First-principles data

[SCAN] CaPd3O4 (Pm-3n, cubic), neutral Ca vacancy, 32-atom cell: electronic density of states near the Fermi level (within about 0.4 eV) = 0.243 states/eV per atom
[DFT-LDA] ZrWN2 (P-6, hexagonal), substitutional Ti on the Zr site (6-fold site), 16.7% Ti: electronic density of states near the Fermi level (within about 0.4 eV) = 0.167 states/eV per atom
[vdW-DF2] C (Fd-3m), (110) surface, 3.8 Å film, hydrogen-capped: electron affinity = 1.0 eV
[GGA-PBEsol] (001)-oriented CoNiB2 surface (P21/m, monoclinic), 10.7 Å film: work function φ = 4.7 eV